Computed values

Within HSE, In substituting for Tl in Y3Tl [R-3m, No. 166] (+0.75% biaxial strain in the (111) plane, 1/9 doping) is found to have a substitutional energy of -0.36 eV.
Within HSE, the (001) PtCu5Zn6 surface [Immm, No. 71] (film thickness 11.5 Å) (remark: doubtful: it includes the strain energy of another functional's geometry) is found to have a γ_surf of 1.32 J m⁻².
SrAu2Cu [R-3m, No. 166] was studied in GGA-PBEsol, where its near-Fermi-level density of states (DOS, window half-width ≈ 0.2 eV) equals 0.284 states/eV per atom, its mean magnitude of the group velocity on the Fermi surface equals 7.796 10⁵ m/s, its shear modulus (VRH average) equals 28.42 GPa, its E_Hill equals 74.40 GPa, its c11 equals 130.1 GPa and its c12 equals 55.29 GPa.
Within r²SCAN, K2Sb2SeTe3 [P1, No. 1] is found to have a lattice parameter a of 6.795 angstrom, a lattice parameter b of 7.016 angstrom and a cell parameter along the c axis of 7.680 angstrom.